TiCoIr2 (P4mm) was studied in r²SCAN, where its average DOS within approximately ±0.2 eV of the Fermi level equals 0.885 states/eV per atom, its average v_F equals 2.783 10⁵ m/s, its free-carrier plasma energy averaged over all directions equals 4.333 eV, its in-plane Drude plasma frequency equals 4.785 eV, its unscreened plasma frequency along c equals 3.246 eV and its direction-averaged ρλ equals 9.812 10⁻¹⁶ Ω m².
WC-type molybdenum phosphide was studied in GGA-PBE, where its average DOS within approximately ±0.2 eV of the Fermi level equals 0.405 states/eV per atom and its average v_F equals 6.043 10⁵ m/s.
rock-salt scandium monosulfide (at 5 GPa) was studied in TPSS, where its average DOS within approximately ±0.2 eV of the Fermi level equals 0.488 states/eV per atom and its average v_F equals 7.752 10⁵ m/s.
3R-calcium disilicide was studied in AM05, where its average DOS within approximately ±0.2 eV of the Fermi level equals 0.253 states/eV per atom and its average v_F equals 4.080 10⁵ m/s.
Within GGA-PBEsol, WNbC2 (Pmm2, No. 25) (on the lattice of WVC2) is found to have an average DOS within approximately ±0.2 eV of the Fermi level of 0.522 states/eV per atom, an average v_F of 4.204 10⁵ m/s, a free-carrier plasma energy averaged over all directions of 5.585 eV and a direction-averaged ρλ of 8.067 10⁻¹⁶ Ω m².
titanium diantimonide (I4/mcm, No. 140) was studied in GGA-PBEsol (remark: doubtful), where its average DOS within approximately ±0.2 eV of the Fermi level equals 0.270 states/eV per atom.
iridium oxide (P4_2/mnm, No. 136) (-2.25% biaxial strain in the (100) plane, other dimensions held) was studied in r²SCAN, where its average DOS within approximately ±0.2 eV of the Fermi level equals 0.443 states/eV per atom, its free-carrier plasma energy averaged over all directions equals 4.088 eV, its direction-averaged ρλ equals 11.58 10⁻¹⁶ Ω m², its E_strained − E_unstrained equals 25.01 meV/atom and its average of the two in-plane principal stresses (tension taken as positive) equals -17.69 GPa.
Within GGA-PBEsol, AgCd (Pm-3m, No. 221) (-2.4% uniaxial strain along [111]) is found to have an average DOS within approximately ±0.2 eV of the Fermi level of 0.243 states/eV per atom, an average v_F of 15.49 10⁵ m/s, a free-carrier plasma energy averaged over all directions of 9.272 eV, an in-plane Drude plasma frequency of 9.230 eV, an unscreened plasma frequency along c of 9.356 eV and a direction-averaged ρλ of 8.836 10⁻¹⁶ Ω m².
MgNiBi (F-43m, No. 216) (on the lattice of MgNiSb) was studied in r²SCAN, where its average DOS within approximately ±0.2 eV of the Fermi level equals 0.423 states/eV per atom, its average v_F equals 7.702 10⁵ m/s and its largest local magnetic moment (spin contribution) equals 0.000 μ_B.
Within LDA (VWN), MgCu2Ge (Fm-3m, No. 225) (on the lattice of LiCu2Ge) is found to have an average DOS within approximately ±0.2 eV of the Fermi level of 0.204 states/eV per atom and an average v_F of 7.675 10⁵ m/s.
Within DFT-LDA, CSi3 (P-4m2, No. 115) is found to have an average DOS within approximately ±0.2 eV of the Fermi level of 0.132 states/eV per atom.
Within GGA-PBEsol, platinum (+3% uniaxial strain along [110]) is found to have an average DOS within approximately ±0.2 eV of the Fermi level of 1.716 states/eV per atom, an average v_F of 4.407 10⁵ m/s, a free-carrier plasma energy averaged over all directions of 8.905 eV, a direction-averaged ρλ of 3.578 10⁻¹⁶ Ω m², an E_strained − E_unstrained of 5.329 meV/atom and a longitudinal stress in uniaxial tension (+) or compression (−) of 3.234 GPa. Experimentally, unstrained Pt (Fm-3m) has a plasma energy of 6.6 eV (300 K, infrared Drude fit).